Formula; Space group; Case; Method; Remark; Direction-averaged hole mass m_h (harmonic mean) [m₀]
BaSc₂S₄O₁₂; P-1; at the lattice parameters of BaSc₂Se₄O₁₂; r2SCAN; doubtful; 2.000